Mg$_{3}$ZnCd in Imm2, pressure: 0.5 GPa; HSEsol; calculated band gap: 0.00 eV
Ag$_{2}$In$_{2}$Te$_{3}$Se in C2; hybrid DFT (HSE06); formation energy: -0.44 eV/atom